Cu2TaPtTe4 (Fmm2) was studied in r2SCAN+rVV10, where its magnetic moment equals 0.0 μB per atom.
Within r²SCAN, Nd3Ac5O12 (P3m1) is found to have a shear modulus of 37 GPa and a Young's modulus of 101 GPa.
Within r2SCAN+rVV10, ordered Mg0.25Cd0.75Te (Amm2) is found to have a formation energy of -0.6 eV per atom.
Within r²SCAN, ordered Cs2Zr0.5Ti0.5As2 (I222) is found to have an electronic permittivity by r2SCAN of 6.82.
Within r2SCAN+rVV10, Ba5Bi2O2 (210) (P4/mmm) is found to have a surface energy of 0.6 J/m².
WMn4Ni8Hg8 (P4/m) was studied in r²SCAN, where its volume equals 17 Å³ per atom.
Experimentally, Dy2O3 (Ia-3) has a band gap of 4.8 eV. Dy2O3 (P-3m1) was studied in HSE (remark: 4f levels left out), where its computed band gap equals 5.8 eV.
ScV5C5 (P2/m) was studied in r²SCAN, where its density equals 5.29 g/cm³, its energy above competing phases equals 37 meV/atom, its cohesive energy equals 6.57 eV/atom and its states at Fermi level equals 0.38 per eV per atom.
VNi14Si (Pmmm) was studied in r²SCAN, where its largest atomic moment equals 0.83 μB, its magnetisation equals 0.51 T, its size of the spin polarisation at Fermi level equals 69 % and its lead of parallel spins over the best other order equals 31 meV per magnetic atom.
BiHfTaO6 (P312) was studied in HSE, where its computed band gap equals 3.6 eV.
Within r2SCAN+U ΔSCF, ordered Na0.5Li0.5CaLuSiO4F2 (I4_1/acd) is found to have a Stokes shift of Ce³⁺ of 0.31 eV.
Within r2SCAN+U, Ni16CoSi7O32 (Cm) is found to have a shear modulus of 81 GPa and a Young's modulus of 208 GPa.
A neutral O vacancy in MgTiGe3O9 (P-1) was studied in r²SCAN, where its change of the net moment by a vacancy equals 0.00 μB.
Within r2SCAN+D4, Nb2S (Cmcm) is found to have a magnetic moment of 0.0 μB per atom.
Within r²SCAN, Sr2CoRuO6 (C2) is found to have a density of 5.97 g/cm³ and a cohesive energy of 5.23 eV/atom.
SrMo2O4(AsO4)2 (P21/c) was studied in r²SCAN, where its magnetic moment equals 0.0 μB per atom.
Sr2BeSb2 (001) (Ibam) was studied in r2SCAN+rVV10, where its surface energy equals 0.6 J/m².
When GaAs (cubic, F-43m) is measured, the band gap is 1.35 eV. When GaAs (phase not stated) is measured, the band gap is 1.43 eV (low-temperature grown). Within HSE, wurtzite GaAs (P63mc) is found to have a computed least direct gap of 1.33 eV and a computed band gap with spin-orbit coupling of 1.21 eV.
A Te monovacancy (V_Te) in K2MgSiTe4 (I-42m) was studied in the study of a defect in HSE06 (with r2SCAN's lattice and size correction), where its defect's donor level by HSE06, below the conduction-band bottom equals 1.03 eV and its distance of the anion vacancy's deepest level from a band edge, by HSE06 equals 1.03 eV.
Within GGA-PBEsol, ordered K0.5Na0.5Sr2Si2PN6 (P2_1) is found to have a formation energy of -1.1 eV per atom.
Within r2SCANh, Cu16InB15Se16S16 (P1) is found to have a computed band gap of 2.3 eV.
Within r²SCAN, MgTaN2 (P63/mmc) (remark: the magnetic order is undecided) is found to have a largest atomic moment of 0.25 μB, a magnetisation of 0.20 T, a size of the spin polarisation at Fermi level of 61 % and a lead of parallel spins over the best other order of 0.0 meV per magnetic atom.
ZrC53 (F-43m) was studied in r²SCAN, where its bulk modulus equals 413 GPa.
Within HSE, Cu3Sc2AlO6 (P-3m1) is found to have a computed band gap of 3.4 eV.
Within r²SCAN, KMo3N4 (P-3m1) is found to have a shear modulus of 137 GPa and a Young's modulus of 344 GPa.
barium monogermanide (Cmcm) was studied in r2SCAN+rVV10, where its magnetic moment equals 0.0 μB per atom.
Within r²SCAN, Hf3Zr4TaC4N4 (R-3m) is found to have a magnetic moment of 0.0 μB per atom.
When La2Se3 (I-43d) is measured, the band gap is 2.3 eV and the density is 6.32 g/cm³. lanthanum sesquiselenide (R-3c) was studied in HSE, where its computed least direct gap equals 3.21 eV, its computed band gap with spin-orbit coupling equals 3.02 eV, its density equals 5.10 g/cm³ and its energy above competing phases equals 71 meV/atom.
IrCu3 (I4_132) was studied in r²SCAN, where its shear modulus equals 70 GPa and its Young's modulus equals 189 GPa.
MgBe3Te4 (Pmn21) was studied in r²SCAN, where its shear modulus equals 30 GPa and its Young's modulus equals 75 GPa.
Within r²SCAN, CsMg6Ti11Cd3ZnB30 (P31m) is found to have a density of 4.05 g/cm³, an energy above competing phases of 58 meV/atom, a cohesive energy of 5.57 eV/atom and a states at Fermi level of 0.18 per eV per atom.
As measured, InSb (F-43m) has a band gap of 0.18 eV (cubic, 300 K). indium(III) antimonide was studied in HSE, where its computed band gap equals 0.4 eV.